Computed values

CuIr2Zr [#123] by PBEsol -> DOS within ~0.2 eV of EF 0.781 states/eV per atom, average band velocity magnitude at EF 3.316 10⁵ m/s, polycrystalline shear modulus in the Voigt-Reuss-Hill approximation 109.5 GPa, Young's modulus (Voigt–Reuss–Hill average) 285.4 GPa, second-order elastic constant C11 357.0 GPa, second-order elastic constant C12 172.0 GPa
Zr2AgAl3 [R-3m] by GAM -> DOS within ~0.2 eV of EF 0.839 states/eV per atom
Pd2AsTe [#187] by HISS -> DOS within ~0.2 eV of EF 0.441 states/eV per atom, average band velocity magnitude at EF 6.921 10⁵ m/s
Pt2Mn3 [#123], with the lattice vectors of Mn3Ni2 by LDA -> DOS within ~0.2 eV of EF 1.615 states/eV per atom, spin polarisation near the Fermi level 12.45 %, maximum atom-resolved spin moment 2.591 μB
SrPtSb [P63/mmc] by PBEsol -> DOS within ~0.2 eV of EF 0.772 states/eV per atom, intraband plasma frequency ωp (isotropic average) 4.588 eV, Drude ħω_p (ab-plane component) 5.434 eV, unscreened plasma frequency along c 2.025 eV, orientation-averaged ρλ product 14.46 10⁻¹⁶ Ω m², basal-plane ρλ 11.06 10⁻¹⁶ Ω m²
Ni3IrTi2 [#166] by AM05 -> DOS within ~0.2 eV of EF 1.268 states/eV per atom
In2CoNiSb2 [R3m], +1% biaxial strain in the (10-10) plane by PBEsol -> DOS within ~0.2 eV of EF 0.371 states/eV per atom, strain-induced change in total energy 1.868 meV per atom, average in-plane stress (tensile positive) 1.517 GPa
CuAgHf2 [#99] by PBEsol -> DOS within ~0.2 eV of EF 0.532 states/eV per atom, average band velocity magnitude at EF 4.910 10⁵ m/s, polycrystalline shear modulus in the Voigt-Reuss-Hill approximation 59.26 GPa, Young's modulus (Voigt–Reuss–Hill average) 155.2 GPa, second-order elastic constant C11 187.9 GPa, second-order elastic constant C12 102.5 GPa
Ru2Ta [#139] by r2SCAN+SOC -> DOS within ~0.2 eV of EF 0.762 states/eV per atom, average band velocity magnitude at EF 4.128 10⁵ m/s
Mo2Ti2CN [#44] by r2SCAN -> DOS within ~0.2 eV of EF 0.700 states/eV per atom, intraband plasma frequency ωp (isotropic average) 4.139 eV, orientation-averaged ρλ product 10.18 10⁻¹⁶ Ω m²
Cu2AgTa [#139], with the lattice vectors of TaRuCu2 by WC -> DOS within ~0.2 eV of EF 0.850 states/eV per atom, average band velocity magnitude at EF 3.079 10⁵ m/s
Sn2AgCuN2O2 [#6], with the lattice vectors of CuAgGe2N2O2 by PBEsol -> DOS within ~0.2 eV of EF 0.089 states/eV per atom